Calculated properties

At the r2SCAN+SOC level, ZrNbAlC in P6_3mc, #186 shows a density of states within about 0.4 eV of the Fermi level of 0.337 states/eV per atom.
At the HSEsol level, the (010) surface of MgZn2S2Se in Imm2 (11.8 Å film) (remark: doubtful: it includes the strain energy of another functional's geometry) shows a surface energy of 0.53 J/m².